First-principles data

Calculations on AgAlSe2 in P-4m2 (+1.5% equibiaxial strain in (001)) with PBEsol (remark: doubtful: two programs disagree under PBEsol) yield a mean lattice thermal conductivity at 300 K of 2.042 W/(m K), a lattice thermal conductivity across the c axis at 300 K of 2.403 W/(m K) and a mean lattice thermal conductivity at 300 K with a single isotope of each element of 2.053 W/(m K).